Relaxed structures from a DFT study of the reaction O-H* + Sb(NMe2)3 → O-Sb(NMe2)2* + HNMe2 (first ligand exchange) on hydroxylated α-Al2O3(0001), with 15.3 bridging OH per nm²

They can include metastable forms and reference structures, such as a clean host or a free molecule. Learned potentials proposed many of the starting structures, and made any amorphous part.

A slab (Al49C4H32N2O84Sb), relaxed in r2SCAN+rVV10 with the first 35 atoms held:
172
Lattice="12.5758 0 0 -6.2879 10.891 0 0 0 27.5" pbc="T T F"
Al 0.001 0 6
Al 8.085 1.556 6
Al 3.594 3.112 6
Al -0.897 4.668 6
Al 7.187 6.224 6
Al 2.696 7.78 6
Al -1.796 9.335 6
O 11.002 0.59 6.137
O 1.299 1.069 6.137
O 3.871 1.453 6.137
O 6.511 2.146 6.137
O 9.383 2.625 6.137
O -0.621 3.009 6.137
O 2.019 3.702 6.137
O 4.892 4.181 6.137
O 7.464 4.565 6.137
O -2.472 5.258 6.137
O 0.401 5.737 6.137
O 2.972 6.121 6.137
O 5.612 6.814 6.137
O -4.091 7.293 6.137
O -1.519 7.677 6.137
O 1.121 8.369 6.137
O 3.994 8.848 6.137
O 6.565 9.233 6.137
O -3.37 9.925 6.137
O -0.498 10.404 6.137
O 2.074 10.789 6.137
Al 5.391 1.038 7.002
Al 0.899 2.594 7.002
Al 8.984 4.149 7.002
Al 4.492 5.705 7.002
Al 0.001 7.261 7.002
Al -4.491 8.817 7.002
Al 3.594 10.373 7.002
Al 2.695 0.519 7.28
Al 10.78 2.075 7.281
Al 6.29 3.631 7.28
Al 1.796 5.187 7.282
Al -2.694 6.742 7.281
Al 5.39 8.298 7.28
Al 0.9 9.854 7.281
O 4.275 0.067 8.279
O 6.789 0.56 8.279
O 9.598 0.932 8.278
O -0.216 1.622 8.279
O 2.297 2.117 8.281
O 5.107 2.49 8.279
O 7.868 3.177 8.28
O 10.383 3.67 8.279
O 0.615 4.044 8.281
O 3.376 4.731 8.281
O 5.889 5.225 8.279
O 8.698 5.6 8.277
O -1.114 6.289 8.281
O 1.398 6.78 8.279
O 4.208 7.156 8.279
O 6.969 7.844 8.28
O -3.093 8.338 8.277
O -0.284 8.713 8.274
O 2.481 9.401 8.278
O 4.993 9.894 8.277
O -4.776 10.268 8.278
Al -0.001 0.001 9.147
Al 3.594 3.112 9.147
Al 7.187 6.22 9.149
Al -1.793 9.333 9.147
Al 8.089 1.555 9.152
Al -0.898 4.666 9.158
Al 2.694 7.778 9.153
Al 5.391 1.039 9.608
Al 0.895 2.6 9.612
Al 8.983 4.148 9.612
Al 4.485 5.708 9.613
Al 0.001 7.259 9.613
Al -4.495 8.815 9.607
Al 3.591 10.371 9.612
O 1.307 8.27 10.449
O 8.362 0.121 10.466
O 11.184 0.475 10.469
O 1.112 0.964 10.461
O 3.869 1.68 10.459
O 6.694 2.034 10.47
O 9.196 2.516 10.464
O -0.619 3.227 10.47
O 2.195 3.595 10.49
O 4.704 4.078 10.472
O 7.463 4.787 10.464
O -2.291 5.147 10.463
O 0.204 5.62 10.47
O 2.971 6.339 10.462
O 5.797 6.697 10.469
O 8.297 7.188 10.463
O -1.52 7.903 10.46
O 3.809 8.742 10.468
O 6.562 9.452 10.461
O -3.187 9.813 10.461
O -0.686 10.302 10.464
Al 2.694 0.514 11.365
Al 10.778 2.076 11.401
Al 6.297 3.628 11.388
Al 1.779 5.206 11.413
Al -2.695 6.742 11.377
Al 5.389 8.289 11.389
Al 0.901 9.85 11.383
Al 12.55 0.002 11.713
Al 8.068 1.572 11.722
Al 3.582 3.136 11.708
Al -0.927 4.676 11.737
Al 7.164 6.24 11.721
Al 2.674 7.798 11.726
Al -1.82 9.359 11.717
H 0.361 2.115 12.544
O 1.527 6.692 12.537
O 6.939 0.443 12.61
H 4.826 0.601 12.638
O 9.606 1.097 12.583
O -0.404 1.527 12.619
O 2.455 2 12.609
O 5.114 2.654 12.568
O 7.671 3.095 12.63
O 10.528 3.542 12.595
H 8.437 3.695 12.648
O 6.048 5.104 12.62
O 8.706 5.774 12.572
O -1.322 6.228 12.611
H -0.549 6.821 12.584
O 4.217 7.31 12.567
O 6.767 7.762 12.628
O -2.947 8.23 12.606
H 7.523 8.374 12.643
O -0.282 8.887 12.567
O 2.272 9.321 12.631
O 5.143 9.768 12.614
O -4.764 10.434 12.556
O -2.222 10.885 12.62
O 0.596 4.289 12.672
O 3.155 4.634 12.659
H 3.878 5.284 12.717
H 3.02 9.942 12.659
H 7.344 0.155 13.432
H 2.891 1.665 13.398
H 6.477 4.807 13.427
H -2.537 7.941 13.425
H 5.544 9.476 13.435
H 9.767 1.429 13.467
H 5.282 2.919 13.472
H -1.655 3.361 13.48
H 8.843 6.068 13.472
H 1.66 6.439 13.479
H 4.368 7.564 13.477
H -0.114 9.155 13.47
H -4.593 10.681 13.464
Sb 1.095 3.915 14.519
H -1.817 5.428 14.81
H -0.344 6.854 14.842
N -0.881 3.586 15.123
N 1.483 5.87 15.12
H 0.979 7.872 15.417
H 9.73 4.18 15.515
C -1.833 4.608 15.527
H 3.455 5.259 15.516
C 0.515 6.879 15.51
H -0.33 1.609 15.583
H 3.155 6.99 15.706
H 10.547 1.991 15.861
C -1.008 2.389 15.94
C 2.724 5.992 15.866
H -1.651 4.998 16.539
H 0.166 6.77 16.547
H -0.812 2.563 17.01
H 2.595 5.864 16.952

A slab (Al49C4H32N2O84Sb), relaxed in r2SCAN+rVV10 with the first 35 atoms held:
172
Lattice="12.5758 0 0 -6.2879 10.891 0 0 0 27.5" pbc="T T F"
Al 0.001 0 6
Al 8.085 1.556 6
Al 3.594 3.112 6
Al -0.897 4.668 6
Al 7.187 6.224 6
Al 2.696 7.78 6
Al -1.796 9.335 6
O 11.002 0.59 6.137
O 1.299 1.069 6.137
O 3.871 1.453 6.137
O 6.511 2.146 6.137
O 9.383 2.625 6.137
O -0.621 3.009 6.137
O 2.019 3.702 6.137
O 4.892 4.181 6.137
O 7.464 4.565 6.137
O -2.472 5.258 6.137
O 0.401 5.737 6.137
O 2.972 6.121 6.137
O 5.612 6.814 6.137
O -4.091 7.293 6.137
O -1.519 7.677 6.137
O 1.121 8.369 6.137
O 3.994 8.848 6.137
O 6.565 9.233 6.137
O -3.37 9.925 6.137
O -0.498 10.404 6.137
O 2.074 10.789 6.137
Al 5.391 1.038 7.002
Al 0.899 2.594 7.002
Al 8.984 4.149 7.002
Al 4.492 5.705 7.002
Al 0.001 7.261 7.002
Al -4.491 8.817 7.002
Al 3.594 10.373 7.002
Al 2.696 0.518 7.281
Al 10.78 2.075 7.282
Al 6.289 3.63 7.281
Al 1.796 5.187 7.281
Al -2.693 6.743 7.28
Al 5.389 8.301 7.281
Al 0.899 9.854 7.281
O 4.277 0.063 8.28
O 6.79 0.56 8.279
O 9.597 0.936 8.28
O -0.214 1.621 8.279
O 2.299 2.114 8.276
O 5.107 2.489 8.28
O 7.866 3.179 8.284
O 10.379 3.672 8.276
O 0.617 4.044 8.279
O 3.378 4.734 8.283
O 5.889 5.227 8.281
O 8.696 5.6 8.28
O -1.113 6.285 8.277
O 1.404 6.78 8.277
O 4.204 7.154 8.284
O 6.968 7.846 8.279
O -3.093 8.338 8.274
O -0.281 8.71 8.277
O 2.479 9.405 8.276
O 4.992 9.896 8.277
O -4.773 10.269 8.278
Al 3.593 3.109 9.147
Al -0.897 4.665 9.148
Al 7.184 6.226 9.143
Al 2.692 7.787 9.149
Al 0.002 0 9.154
Al 8.087 1.554 9.156
Al -1.792 9.328 9.154
Al 5.391 1.028 9.611
Al 0.896 2.594 9.612
Al 8.979 4.151 9.611
Al 4.484 5.707 9.611
Al 0.005 7.26 9.612
Al -4.489 8.823 9.607
Al 3.591 10.378 9.614
O -0.63 3.23 10.449
O -1.524 7.889 10.449
O 8.363 0.123 10.47
O 11.188 0.485 10.467
O 1.118 0.966 10.469
O 3.87 1.666 10.462
O 6.693 2.034 10.467
O 9.19 2.526 10.471
O 2.21 3.581 10.467
O 4.701 4.077 10.474
O 7.455 4.795 10.474
O -2.29 5.143 10.468
O 0.22 5.635 10.469
O 2.968 6.322 10.492
O 5.791 6.709 10.472
O 8.303 7.187 10.455
O 1.323 8.249 10.457
O 3.808 8.741 10.456
O 6.57 9.467 10.456
O -3.179 9.804 10.468
O -0.679 10.292 10.464
Al 2.702 0.495 11.386
Al 10.777 2.079 11.386
Al 6.283 3.629 11.37
Al 1.792 5.171 11.42
Al -2.688 6.738 11.376
Al 5.395 8.336 11.385
Al 0.91 9.842 11.397
Al -0.013 0.038 11.733
Al 8.058 1.582 11.734
Al 3.557 3.088 11.713
Al -0.903 4.679 11.716
Al 7.178 6.268 11.702
Al 2.699 7.768 11.715
Al -1.791 9.343 11.732
O 0.634 4.201 12.535
O -0.25 8.891 12.532
O 6.938 0.449 12.607
H 4.85 0.563 12.647
O 9.601 1.121 12.575
O -0.418 1.562 12.629
O 2.451 1.968 12.621
H 0.322 2.196 12.639
O 5.117 2.67 12.555
O 7.639 3.126 12.625
O -2.042 3.567 12.61
H 4.019 5.071 12.63
O 5.986 5.178 12.619
O 8.696 5.771 12.576
O -1.307 6.213 12.616
H -0.564 6.84 12.567
O 4.25 7.447 12.622
O 6.784 7.785 12.603
O -2.932 8.215 12.604
H 7.527 8.411 12.634
O 2.297 9.298 12.622
O 5.128 9.815 12.581
H 3.067 9.894 12.646
O -4.763 10.422 12.565
O -2.212 10.866 12.628
H 8.397 3.736 12.652
O 3.177 4.601 12.661
O 1.58 6.672 12.686
H 4.691 6.624 12.856
H 7.265 0.122 13.447
H 2.87 1.668 13.431
H -1.637 3.271 13.428
H 6.374 4.883 13.448
H -2.545 7.958 13.444
H 0.062 8.714 13.449
H 5.385 9.442 13.427
H 9.775 1.37 13.482
H 5.311 2.848 13.474
H 0.837 4.41 13.478
H 8.832 6.094 13.467
H -4.598 10.67 13.474
Sb 1.997 6.695 14.604
H -1.009 5.17 14.819
H -1.267 7.121 14.995
N 1.054 4.913 15.109
N 0.556 8.152 15.051
H 2.142 9.512 15.293
H -0.52 3.592 15.443
H 2.993 4.17 15.449
H 1.71 2.963 15.509
C -0.324 4.672 15.504
H -1.365 8.8 15.546
C -0.765 7.88 15.593
H 0.532 10.169 15.621
C 1.171 9.284 15.737
C 1.967 3.995 15.779
H -0.547 4.981 16.535
H -0.756 7.55 16.643
H 1.305 9.122 16.817
H 1.932 4.076 16.875

A slab (Al49C4H32N2O84Sb), relaxed in r2SCAN+rVV10 with the first 35 atoms held:
172
Lattice="12.5758 0 0 -6.2879 10.891 0 0 0 27.5" pbc="T T F"
Al 0.001 0 6
Al 8.085 1.556 6
Al 3.594 3.112 6
Al -0.897 4.668 6
Al 7.187 6.224 6
Al 2.696 7.78 6
Al -1.796 9.335 6
O 11.002 0.59 6.137
O 1.299 1.069 6.137
O 3.871 1.453 6.137
O 6.511 2.146 6.137
O 9.383 2.625 6.137
O -0.621 3.009 6.137
O 2.019 3.702 6.137
O 4.892 4.181 6.137
O 7.464 4.565 6.137
O -2.472 5.258 6.137
O 0.401 5.737 6.137
O 2.972 6.121 6.137
O 5.612 6.814 6.137
O -4.091 7.293 6.137
O -1.519 7.677 6.137
O 1.121 8.369 6.137
O 3.994 8.848 6.137
O 6.565 9.233 6.137
O -3.37 9.925 6.137
O -0.498 10.404 6.137
O 2.074 10.789 6.137
Al 5.391 1.038 7.002
Al 0.899 2.594 7.002
Al 8.984 4.149 7.002
Al 4.492 5.705 7.002
Al 0.001 7.261 7.002
Al -4.491 8.817 7.002
Al 3.594 10.373 7.002
Al 2.695 0.519 7.28
Al 10.781 2.075 7.281
Al 6.289 3.631 7.281
Al 1.797 5.186 7.281
Al -2.694 6.743 7.281
Al 5.391 8.299 7.28
Al 0.899 9.855 7.281
O 4.276 0.068 8.277
O 6.79 0.559 8.278
O 9.598 0.934 8.278
O -0.216 1.621 8.28
O 2.298 2.115 8.279
O 5.107 2.489 8.281
O 7.87 3.177 8.278
O 10.383 3.671 8.278
O 0.616 4.045 8.28
O 3.377 4.733 8.282
O 5.889 5.227 8.276
O 8.701 5.601 8.279
O -1.114 6.291 8.284
O 1.399 6.782 8.277
O 4.208 7.156 8.279
O 6.971 7.843 8.277
O -3.091 8.338 8.276
O -0.286 8.71 8.284
O 2.478 9.401 8.279
O 4.991 9.895 8.276
O -4.774 10.267 8.278
Al 8.088 1.557 9.149
Al 7.188 6.222 9.148
Al 2.695 7.778 9.147
Al -1.8 9.339 9.145
Al 3.594 3.11 9.155
Al -0.896 4.666 9.152
Al -6.287 10.888 9.154
Al 5.387 1.04 9.611
Al 0.898 2.59 9.613
Al 8.984 4.154 9.612
Al 4.49 5.704 9.61
Al -0.007 7.261 9.613
Al -4.493 8.82 9.611
Al 3.595 10.375 9.609
O 7.456 4.786 10.449
O 6.554 9.449 10.45
O 8.364 0.124 10.461
O 11.186 0.477 10.47
O 1.11 0.961 10.464
O 3.871 1.672 10.47
O 6.696 2.034 10.468
O 9.199 2.524 10.467
O -0.619 3.232 10.465
O 2.206 3.588 10.469
O 4.705 4.075 10.468
O -2.279 5.145 10.468
O 0.218 5.634 10.47
O 2.973 6.343 10.466
O 5.796 6.698 10.468
O 8.301 7.195 10.468
O -1.531 7.894 10.484
O 1.307 8.256 10.462
O 3.805 8.743 10.464
O -3.176 9.816 10.457
O -0.682 10.298 10.46
Al 2.69 0.514 11.397
Al 10.785 2.071 11.386
Al 6.289 3.631 11.382
Al 1.802 5.182 11.385
Al -2.701 6.732 11.415
Al 5.389 8.295 11.377
Al 0.906 9.859 11.369
Al -0.01 0.016 11.732
Al 8.065 1.583 11.721
Al 3.575 3.126 11.73
Al -0.917 4.684 11.722
Al 7.178 6.235 11.716
Al 2.673 7.799 11.717
Al -1.817 9.343 11.706
O 8.716 5.76 12.532
O -0.255 8.876 12.539
O -4.757 10.456 12.533
O 6.941 0.445 12.607
O 9.603 1.103 12.573
O -0.425 1.541 12.63
O 2.445 2.002 12.601
O 5.12 2.656 12.571
O 7.667 3.106 12.627
O -2.033 3.554 12.623
H 8.413 3.732 12.635
O 0.626 4.213 12.569
O 3.175 4.654 12.632
O 6.047 5.114 12.613
O -1.303 6.213 12.64
O 1.553 6.667 12.618
H -0.541 6.818 12.621
O 4.215 7.326 12.574
O 6.776 7.77 12.618
H 7.522 8.392 12.563
O 2.275 9.323 12.624
O 5.142 9.775 12.606
H 3.029 9.938 12.645
O -2.203 10.856 12.642
H 4.841 0.578 12.658
H 0.343 2.137 12.652
H 3.93 5.267 12.652
O -2.945 8.247 12.68
H 7.345 0.149 13.426
H 2.759 1.683 13.449
H -1.598 3.245 13.423
H 6.465 4.812 13.423
H 1.973 6.37 13.429
H -0.022 9.083 13.443
H 5.529 9.517 13.444
H 9.759 1.393 13.471
H 5.279 2.929 13.474
H 0.797 4.479 13.472
H 8.929 5.962 13.471
H 4.354 7.635 13.469
H -4.461 10.274 13.45
Sb -2.541 8.269 14.595
H 7.094 6.678 14.841
H 6.772 8.628 14.972
N -3.412 6.467 15.11
N -3.999 9.686 15.069
H 3.856 0.172 15.344
H -1.45 5.765 15.393
H 9.869 4.533 15.487
H 7.624 5.117 15.472
C 7.796 6.201 15.523
H -5.94 10.309 15.51
H 2.232 0.821 15.603
C -5.329 9.397 15.578
C -2.462 5.569 15.754
C -3.416 10.832 15.757
H 7.576 6.515 16.553
H 7.238 9.075 16.63
H -3.319 10.687 16.844
H -2.47 5.647 16.851

A slab (Al49C4H32N2O84Sb), relaxed in r2SCAN+rVV10 with the first 35 atoms held:
172
Lattice="12.5758 0 0 -6.2879 10.891 0 0 0 27.5" pbc="T T F"
Al 0.001 0 6
Al 8.085 1.556 6
Al 3.594 3.112 6
Al -0.897 4.668 6
Al 7.187 6.224 6
Al 2.696 7.78 6
Al -1.796 9.335 6
O 11.002 0.59 6.137
O 1.299 1.069 6.137
O 3.871 1.453 6.137
O 6.511 2.146 6.137
O 9.383 2.625 6.137
O -0.621 3.009 6.137
O 2.019 3.702 6.137
O 4.892 4.181 6.137
O 7.464 4.565 6.137
O -2.472 5.258 6.137
O 0.401 5.737 6.137
O 2.972 6.121 6.137
O 5.612 6.814 6.137
O -4.091 7.293 6.137
O -1.519 7.677 6.137
O 1.121 8.369 6.137
O 3.994 8.848 6.137
O 6.565 9.233 6.137
O -3.37 9.925 6.137
O -0.498 10.404 6.137
O 2.074 10.788 6.137
Al 5.39 1.038 7.002
Al 0.899 2.594 7.002
Al 8.984 4.149 7.002
Al 4.492 5.705 7.002
Al 0.001 7.261 7.002
Al -4.49 8.817 7.002
Al 3.594 10.373 7.002
Al 2.695 0.519 7.28
Al 10.78 2.075 7.281
Al 6.29 3.631 7.28
Al 1.796 5.187 7.282
Al -2.693 6.742 7.281
Al 5.39 8.298 7.281
Al 0.899 9.854 7.281
O 4.275 0.067 8.28
O 6.789 0.56 8.279
O 9.598 0.932 8.278
O -0.216 1.622 8.279
O 2.297 2.118 8.281
O 5.107 2.49 8.279
O 7.868 3.177 8.281
O 10.383 3.67 8.279
O 0.615 4.044 8.282
O 3.376 4.731 8.282
O 5.889 5.225 8.279
O 8.698 5.6 8.277
O -1.114 6.289 8.281
O 1.398 6.78 8.279
O 4.208 7.156 8.279
O 6.97 7.844 8.28
O -3.093 8.339 8.277
O -0.284 8.713 8.275
O 2.481 9.401 8.279
O 4.993 9.894 8.277
O -4.776 10.268 8.278
Al -0.001 0.001 9.147
Al 3.594 3.112 9.147
Al 7.187 6.22 9.149
Al -1.793 9.333 9.147
Al 8.089 1.555 9.152
Al -0.898 4.666 9.158
Al 2.694 7.778 9.153
Al 5.391 1.039 9.609
Al 0.895 2.6 9.613
Al 8.983 4.148 9.612
Al 4.485 5.708 9.613
Al 0.001 7.259 9.614
Al -4.495 8.816 9.607
Al 3.591 10.371 9.612
O 1.307 8.27 10.449
O 8.363 0.121 10.466
O 11.184 0.475 10.469
O 1.112 0.964 10.461
O 3.869 1.68 10.459
O 6.694 2.034 10.47
O 9.196 2.516 10.464
O -0.619 3.227 10.471
O 2.195 3.595 10.491
O 4.704 4.078 10.472
O 7.463 4.787 10.465
O -2.292 5.147 10.463
O 0.204 5.62 10.47
O 2.971 6.34 10.462
O 5.797 6.698 10.469
O 8.297 7.188 10.463
O -1.52 7.903 10.46
O 3.809 8.742 10.468
O 6.562 9.452 10.462
O -3.187 9.813 10.461
O -0.686 10.302 10.464
Al 2.694 0.514 11.366
Al 10.778 2.076 11.401
Al 6.297 3.628 11.388
Al 1.779 5.206 11.413
Al -2.695 6.742 11.377
Al 5.389 8.289 11.389
Al 0.901 9.85 11.383
Al 12.55 0.002 11.714
Al 8.068 1.572 11.723
Al 3.582 3.137 11.709
Al -0.927 4.676 11.738
Al 7.164 6.24 11.721
Al 2.674 7.798 11.726
Al -1.82 9.359 11.717
H 0.361 2.114 12.546
O 1.528 6.693 12.537
O 6.939 0.443 12.61
H 4.826 0.601 12.638
O 9.606 1.097 12.584
O -0.405 1.526 12.619
O 2.454 2 12.609
O 5.114 2.654 12.568
O 7.67 3.095 12.631
O 10.529 3.542 12.596
H 8.436 3.696 12.649
O 6.048 5.104 12.62
O 8.706 5.775 12.573
O -1.322 6.229 12.61
H -0.549 6.822 12.584
O 4.217 7.31 12.567
O 6.767 7.762 12.629
O -2.947 8.23 12.607
H 7.522 8.374 12.643
O -0.282 8.888 12.567
O 2.272 9.322 12.631
O 5.143 9.769 12.613
O -4.763 10.434 12.556
O -2.222 10.885 12.621
O 0.597 4.29 12.674
O 3.155 4.634 12.659
H 3.878 5.284 12.716
H 3.02 9.942 12.659
H 7.343 0.155 13.432
H 2.89 1.666 13.399
H 6.475 4.808 13.428
H -2.536 7.941 13.425
H 5.542 9.478 13.437
H 9.767 1.429 13.468
H 5.283 2.917 13.472
H -1.653 3.358 13.479
H 8.84 6.073 13.472
H 1.658 6.439 13.479
H 4.369 7.563 13.477
H -0.114 9.155 13.47
H -4.593 10.679 13.464
Sb 1.097 3.918 14.521
H -1.824 5.42 14.789
H -0.352 6.847 14.845
N -0.876 3.588 15.128
N 1.482 5.872 15.119
H 0.975 7.878 15.388
H 9.733 4.177 15.515
C -1.833 4.611 15.518
H 3.453 5.263 15.517
C 0.515 6.885 15.503
H -0.309 1.624 15.62
H 3.162 6.999 15.673
H 10.56 1.99 15.873
C 2.727 6.006 15.855
C -1 2.4 15.957
H -1.652 5.018 16.523
H 0.179 6.793 16.546
H 2.603 5.901 16.944
H -0.818 2.591 17.027

A slab (Al49C4H32N2O84Sb), relaxed in r2SCAN+rVV10 with the first 35 atoms held:
172
Lattice="12.5758 0 0 -6.2879 10.891 0 0 0 27.5" pbc="T T F"
Al 0.001 0 6
Al 8.085 1.556 6
Al 3.594 3.112 6
Al -0.897 4.668 6
Al 7.187 6.224 6
Al 2.696 7.78 6
Al -1.796 9.335 6
O 11.002 0.59 6.137
O 1.299 1.069 6.137
O 3.871 1.453 6.137
O 6.511 2.146 6.137
O 9.383 2.625 6.137
O -0.621 3.009 6.137
O 2.019 3.702 6.137
O 4.892 4.181 6.137
O 7.464 4.565 6.137
O -2.472 5.258 6.137
O 0.401 5.737 6.137
O 2.972 6.121 6.137
O 5.612 6.814 6.137
O -4.091 7.293 6.137
O -1.519 7.677 6.137
O 1.121 8.369 6.137
O 3.994 8.848 6.137
O 6.565 9.233 6.137
O -3.37 9.925 6.137
O -0.498 10.404 6.137
O 2.074 10.788 6.137
Al 5.39 1.038 7.002
Al 0.899 2.594 7.002
Al 8.984 4.149 7.002
Al 4.492 5.705 7.002
Al 0.001 7.261 7.002
Al -4.49 8.817 7.002
Al 3.594 10.373 7.002
Al 2.695 0.52 7.281
Al 10.781 2.075 7.281
Al 6.289 3.631 7.281
Al 1.797 5.187 7.281
Al -2.694 6.743 7.281
Al 5.391 8.299 7.28
Al 0.899 9.855 7.281
O 4.276 0.068 8.278
O 6.789 0.559 8.279
O 9.598 0.934 8.279
O -0.216 1.621 8.28
O 2.298 2.115 8.279
O 5.106 2.489 8.281
O 7.87 3.177 8.279
O 10.383 3.671 8.278
O 0.616 4.045 8.28
O 3.377 4.733 8.282
O 5.889 5.227 8.276
O 8.701 5.601 8.279
O -1.114 6.291 8.285
O 1.398 6.782 8.277
O 4.208 7.156 8.278
O 6.971 7.843 8.277
O -3.09 8.338 8.277
O -0.287 8.71 8.285
O 2.478 9.401 8.279
O 4.991 9.895 8.276
O -4.774 10.267 8.278
Al 8.087 1.557 9.15
Al 7.188 6.222 9.148
Al 2.695 7.778 9.147
Al -1.8 9.338 9.147
Al 3.594 3.11 9.155
Al -0.896 4.666 9.153
Al -6.286 10.889 9.154
Al 5.387 1.039 9.612
Al 0.898 2.591 9.613
Al 8.984 4.153 9.613
Al 4.49 5.704 9.61
Al -0.007 7.261 9.614
Al -4.493 8.82 9.611
Al 3.595 10.375 9.609
O 7.455 4.785 10.449
O 6.554 9.449 10.449
O 8.364 0.124 10.461
O 11.187 0.477 10.47
O 1.11 0.962 10.464
O 3.871 1.672 10.471
O 6.696 2.033 10.469
O 9.199 2.523 10.468
O -0.619 3.232 10.465
O 2.206 3.588 10.47
O 4.705 4.075 10.467
O -2.279 5.145 10.469
O 0.217 5.634 10.471
O 2.974 6.344 10.464
O 5.796 6.698 10.468
O 8.301 7.195 10.468
O -1.532 7.894 10.487
O 1.307 8.256 10.461
O 3.806 8.744 10.463
O -3.177 9.815 10.458
O -0.683 10.297 10.462
Al 2.69 0.514 11.398
Al 10.785 2.071 11.386
Al 6.289 3.631 11.381
Al 1.803 5.183 11.385
Al -2.703 6.731 11.417
Al 5.39 8.295 11.377
Al 0.905 9.858 11.371
Al -0.01 0.017 11.732
Al 8.065 1.582 11.723
Al 3.575 3.127 11.73
Al -0.917 4.685 11.723
Al 7.177 6.235 11.714
Al 2.675 7.8 11.715
Al -1.817 9.342 11.709
O 8.714 5.759 12.531
O -0.256 8.875 12.542
O -4.758 10.456 12.532
O 6.941 0.445 12.608
O 9.603 1.102 12.572
O -0.425 1.541 12.63
O 2.445 2.003 12.602
O 5.12 2.656 12.571
O 7.667 3.106 12.627
O -2.034 3.554 12.623
H 8.413 3.731 12.636
O 0.626 4.214 12.57
O 3.175 4.654 12.631
O 6.046 5.114 12.612
O -1.305 6.212 12.644
O 1.556 6.669 12.613
H -0.545 6.82 12.625
O 4.216 7.327 12.573
O 6.775 7.771 12.617
H 7.522 8.392 12.56
O 2.275 9.323 12.624
O 5.141 9.776 12.605
H 3.028 9.938 12.644
O -2.203 10.856 12.643
H 4.841 0.578 12.659
H 0.343 2.137 12.653
H 3.93 5.267 12.652
O -2.948 8.246 12.683
H 7.345 0.149 13.427
H -1.605 3.247 13.425
H 6.464 4.813 13.422
H 1.971 6.375 13.427
H -0.022 9.081 13.446
H 5.529 9.518 13.444
H 9.767 1.381 13.472
H 2.759 1.685 13.45
H 5.282 2.93 13.474
H 0.797 4.48 13.473
H 8.917 5.958 13.474
H 4.353 7.637 13.468
H -4.461 10.278 13.451
Sb -2.556 8.263 14.6
H 7.06 6.703 14.827
H 6.76 8.647 14.959
N -3.45 6.468 15.112
N -4.006 9.693 15.067
H 3.852 0.175 15.346
H -1.502 5.745 15.439
H 9.801 4.531 15.527
H 7.568 5.136 15.462
C 7.752 6.218 15.514
H -5.946 10.331 15.488
H 2.23 0.822 15.623
C -5.342 9.416 15.566
C -2.522 5.567 15.783
C -3.417 10.832 15.763
H 7.529 6.534 16.543
H 7.212 9.099 16.619
H -3.313 10.675 16.848
H -2.548 5.66 16.879
